Simulation summary

Formula	Symmetry	Method	Result
C38H20N4O2	P-1	r2SCAN+rVV10	electron effective mass in a direction tilted 6 degrees from the a axis 2.8 m_0; electron effective mass at 7° from the normal to the ac plane 7.2 m_0; effective mass mn* for electrons 13° away from the c axis 20 m_0
Na2BaSnTe4	I-42m	r2SCAN+rVV10	me* (∥ ab) 0.39 m_0; c-axis electron effective mass 0.33 m_0
C4H12F6N10Si	P-1	r2SCAN+rVV10	me* at 19° from [101] 1.6 m_0; me* at 6° from [11−1] 3.8 m_0; me* at 13° from [011] 11 m_0
Hf2ON2	P1	r2SCAN	effective mass of conduction electrons along a direction inclined 12° to the reciprocal lattice vector a* 0.59 m_0; me* at 12° from [01−1] 0.66 m_0; electron effective mass along [011] 0.83 m_0
Sr2CoMoO6	P21/c	r2SCAN+U	conduction-band effective mass along b 2.6 m_0; effective mass of conduction electrons along a direction inclined 8° to the reciprocal lattice vector a* 2.8 m_0; effective mass mn* for electrons 8° away from the c axis 4.1 m_0
Rb2Li2GeS4	C2/c	r2SCAN+rVV10	effective mass of conduction electrons along a direction inclined 11° to the reciprocal lattice vector a* 0.48 m_0; effective mass mn* for electrons 11° away from the c axis 0.72 m_0; conduction-band effective mass along b 1.1 m_0
LiPr(CO3)2	C2/c	r2SCAN	electron effective mass me* at 11° from the (001) normal 1.2 m_0; conduction-band effective mass along b 1.9 m_0; electron effective mass in a direction tilted 11 degrees from the a axis 4.0 m_0
CmFeAsO	P4/nmm	r2SCAN	me* (∥ ab) 1.7 m_0; c-axis electron effective mass 7.5 m_0